DFT results

LiPa2Pt3 [C2/m] by r2SCAN -> states at the Fermi level per eV per atom of its element (Pa 6d) 0.61, states at the Fermi level per eV per atom of its element (Pa 5f) 1.62, states at the Fermi level per eV per atom of its element (Pt 5d) 0.089
rhombohedral Zr3PdZn8 [R3m] by r2SCAN -> states at the Fermi level per eV per atom of its element (Zr 4d) 0.78, states at the Fermi level per eV per atom of its element (Pd 4d) 0.13, states at the Fermi level per eV per atom of its element (Zn 3d) 0.010
trigonal Pd2CuZn3 [P-3m1] by r2SCAN -> states at the Fermi level per eV per atom of its element (Pd 4d) 0.19, states at the Fermi level per eV per atom of its element (Cu 3d) 0.078, states at the Fermi level per eV per atom of its element (Zn 3d) 0.007
monoclinic Ag3CuRh2O6 [C2/m] by r2SCAN+U -> states at the Fermi level per eV per atom of its element (Ag 4d) 0.055, states at the Fermi level per eV per atom of its element (Cu 3d) 0.20, states at the Fermi level per eV per atom of its element (Rh 4d) 0.55, states at the Fermi level per eV per atom of its element (O 2p) 0.12
tetragonal BaSrFe2O6 [P4/mmm] by r2SCAN+U -> states at the Fermi level per eV per atom of its element (Ba 5d) 0.003, states at the Fermi level per eV per atom of its element (Sr 4d) 0.003, states at the Fermi level per eV per atom of its element (Fe 3d) 0.10, states at the Fermi level per eV per atom of its element (O 2p) 0.18
monoclinic Tl2Mn2SnS6 [C2/m] by r2SCAN -> states at the Fermi level per eV per atom of its element (Tl 6s) 0.040, states at the Fermi level per eV per atom of its element (Tl 6p) 0.093, states at the Fermi level per eV per atom of its element (Mn 3d) 0.54, states at the Fermi level per eV per atom of its element (Sn 5s) 0.009, states at the Fermi level per eV per atom of its element (Sn 5p) 0.025, states at the Fermi level per eV per atom of its element (S 3p) 0.38
Mn2Pd8P [Immm] by r2SCAN -> states at the Fermi level per eV per atom of its element (Mn 3d) 0.16, states at the Fermi level per eV per atom of its element (Pd 4d) 0.21, states at the Fermi level per eV per atom of its element (P 3p) 0.44
orthorhombic CaInBi [Cmcm] by r2SCAN+rVV10 -> states at the Fermi level per eV per atom of its element (Ca 3d) 0.038, states at the Fermi level per eV per atom of its element (In 5s) 0.042, states at the Fermi level per eV per atom of its element (In 5p) 0.046, states at the Fermi level per eV per atom of its element (Bi 6s) 0.003, states at the Fermi level per eV per atom of its element (Bi 6p) 0.031